Computed values

Within r2SCAN meta-GGA, CaGa4Pd2Ru (No. 166) is found to have an average Bader volume of Ca of 15.0 Å3, an average Bader volume of Ru of 16.6 Å3, an average Bader volume of Pd of 20.5 Å3 and an average Bader volume of Ga of 16.5 Å3. Within r2SCAN meta-GGA, ScFe5Al7 (Imm2) is found to have an average Bader volume of Sc of 11.4 Å3, an average Bader volume of Fe of 18.9 Å3 and an average Bader volume of Al of 11.0 Å3.